* W3Re on top of a-Al2O3: r2SCAN (remark: a learned potential made the glass) workfunction of the detached gate metal 4.205 eV, unrelaxed work of adhesion 2.432 J m-2
* crystalline Ni3Ir on amorphous Al2O3 with 4.5 O/nm² between them: r2SCAN (remark: a learned potential made the glass) workfunction of the detached gate metal 5.966 eV, unrelaxed work of adhesion 1.617 J m-2
* crystalline Pt3Mo on amorphous ZrO2 with 4.5 O/nm² between them: r2SCAN (remark: a learned potential made the glass) workfunction of the detached gate metal 6.135 eV, unrelaxed work of adhesion 3.025 J m-2
* crystalline PtZn on top of a-ZrO2, with 4.5 interfacial O atoms per nm²: r2SCAN (remark: a learned potential made the glass) workfunction of the detached gate metal 5.599 eV, unrelaxed work of adhesion 3.088 J m-2
* crystalline NiW on top of a-HfO2: r2SCAN (remark: a learned potential made the glass) workfunction of the detached gate metal 4.578 eV, unrelaxed work of adhesion 2.985 J m-2
* Mg on top of a-HfO2: r2SCAN (remark: a learned potential made the glass) workfunction of the detached gate metal 3.576 eV
* SnZn on top of a-ZrO2: r2SCAN (remark: a learned potential made the glass) workfunction of the detached gate metal 4.142 eV, unrelaxed work of adhesion 0.716 J m-2
* crystalline Mo on top of a-HfO2, with 2 interfacial O atoms per nm²: r2SCAN (remark: a learned potential made the glass) workfunction of the detached gate metal 4.983 eV, unrelaxed work of adhesion 2.638 J m-2